DFT results

1. an isolated pair of neutral Tl and Pb atoms, lowest electronic state found, classical scattering by the repulsive part of the potential, by centre-of-mass energy: scalar-relativistic ωB97M-V (remark: not checked against measurements) momentum transfer cross-section σmt at a collision energy of 100 eV 6.33 Å², momentum transfer cross-section σmt at a collision energy of 300 eV 4.26 Å², momentum transfer cross-section σmt at a collision energy of 1000 eV 2.52 Å², momentum transfer cross-section σmt at a collision energy of 3000 eV 1.45 Å²
2. isolated Pt⁰–Pb⁰ atom pair, lowest electronic state found, classical scattering, repulsive part of the potential, vs. center-of-mass energy: scalar-relativistic CCSD(T) (remark: not checked against measurements) momentum transfer cross-section σmt at a collision energy of 100 eV 6.13 Å², momentum transfer cross-section σmt at a collision energy of 300 eV 4.11 Å²
3. isolated Si⁰–Ga⁰ atom pair, lowest electronic state found, classical scattering, repulsive part of the potential, vs. center-of-mass energy: scalar-relativistic LDA (remark: not checked against measurements) momentum transfer cross-section σmt at a collision energy of 100 eV 3.03 Å², momentum transfer cross-section σmt at a collision energy of 300 eV 1.79 Å², momentum transfer cross-section σmt at a collision energy of 1000 eV 0.915 Å², momentum transfer cross-section σmt at a collision energy of 3000 eV 0.425 Å²
4. isolated P⁰–Os⁰ atom pair, lowest electronic state found, classical scattering, repulsive part of the potential, vs. center-of-mass energy: scalar-relativistic MP2 (remark: not checked against measurements) momentum transfer cross-section σmt at a collision energy of 100 eV 3.90 Å², momentum transfer cross-section σmt at a collision energy of 300 eV 2.48 Å²
5. isolated Pd⁰–La⁰ atom pair, lowest electronic state found, classical scattering, repulsive part of the potential, vs. center-of-mass energy: scalar-relativistic ωB97M-V (remark: not checked against measurements) momentum transfer cross-section σmt at a collision energy of 100 eV 5.08 Å², momentum transfer cross-section σmt at a collision energy of 300 eV 3.44 Å², momentum transfer cross-section σmt at a collision energy of 1000 eV 2.01 Å², momentum transfer cross-section σmt at a collision energy of 3000 eV 1.09 Å²
6. isolated Tc⁰–In⁰ atom pair, lowest electronic state found, classical scattering, repulsive part of the potential, vs. center-of-mass energy: scalar-relativistic LDA (remark: not checked against measurements) momentum transfer cross-section σmt at a collision energy of 100 eV 5.13 Å², momentum transfer cross-section σmt at a collision energy of 300 eV 3.26 Å², momentum transfer cross-section σmt at a collision energy of 1000 eV 1.85 Å², momentum transfer cross-section σmt at a collision energy of 3000 eV 1.01 Å²
7. an isolated pair of neutral O and W atoms, lowest electronic state found, classical scattering by the repulsive part of the potential, by centre-of-mass energy: scalar-relativistic PBE0 (remark: not checked against measurements) momentum transfer cross-section σmt at a collision energy of 100 eV 2.71 Å², momentum transfer cross-section σmt at a collision energy of 300 eV 1.72 Å², momentum transfer cross-section σmt at a collision energy of 1000 eV 0.914 Å², momentum transfer cross-section σmt at a collision energy of 3000 eV 0.445 Å²
8. an isolated pair of neutral Cl and Y atoms, lowest electronic state found, classical scattering by the repulsive part of the potential, by centre-of-mass energy: scalar-relativistic r²SCAN (remark: not checked against measurements) momentum transfer cross-section σmt at a collision energy of 100 eV 4.16 Å², momentum transfer cross-section σmt at a collision energy of 300 eV 2.46 Å², momentum transfer cross-section σmt at a collision energy of 1000 eV 1.18 Å², momentum transfer cross-section σmt at a collision energy of 3000 eV 0.568 Å²